First-principles data

We ran HSE06 on Gd3YO6 in Ia-3 and found that its calculated smallest valence-to-conduction band separation at the same k-point is 5.33 eV, its crystal density is 7.03 g cm⁻³ and its E_hull (compound itself excluded from the hull) is 0 meV per atom.
When weberite-type La3TaO7 is calculated with HSE06, the calculated smallest valence-to-conduction band separation at the same k-point is 5.13 eV. When it is measured, the band gap is 4.6 eV (orthorhombic weberite).
When K3GaS3 in P21/c is calculated with HSE06, the calculated smallest valence-to-conduction band separation at the same k-point is 3.98 eV and the calculated band-gap energy (incl. SOC) is 3.91 eV.
We ran r2SCAN on SrGe2O5 in Cmce and found that its calculated smallest valence-to-conduction band separation at the same k-point is 2.97 eV.
We ran r2SCAN0 on BaHf7AsO16 in P1 and found that its calculated smallest valence-to-conduction band separation at the same k-point is 4.62 eV, its crystal density is 8.94 g cm⁻³ and its E_hull (compound itself excluded from the hull) is 133 meV per atom.
We ran HSE06 on ThTa2O7 in Cmcm and found that its calculated smallest valence-to-conduction band separation at the same k-point is 4.60 eV and its calculated band-gap energy (incl. SOC) is 4.37 eV.
When ordered Mg0.4Cd0.2Zn0.4S in Cmc21 is calculated with HSE06, the calculated smallest valence-to-conduction band separation at the same k-point is 3.46 eV, the calculated band-gap energy (incl. SOC) is 3.44 eV, the crystal density is 3.40 g cm⁻³ and the E_hull (compound itself excluded from the hull) is 12 meV per atom.
We ran HSE06 on wurtsalt ZnZrN2 in P3m1 and found that its calculated smallest valence-to-conduction band separation at the same k-point is 3.93 eV.